Computed values

- A-La2O3, (0001) surface plane, d_slab = 18.1 Å: DFT-PBEsol ionization potential (IP) 5.51 eV